compound; space group; system; theory; result
hexagonal ScPd6Sn2; P-62m; -; r²SCAN; formation energy -0.62 eV/atom
monoclinic Cd2Ge3; C2/m; -; HSE12s; density of states within about 0.2 eV of the Fermi level 0.394 states/eV per atom
tetragonal Ir5Pd; P4/mmm; with the lattice vectors of Pt5Pd; GGA-PBEsol; bulk modulus 253 GPa
rhombohedral RbCeS2; R-3m; [11-20]–[0001] shear strain: +4.5%; r²SCAN+SOC; magnetic moment 0.25 μB/atom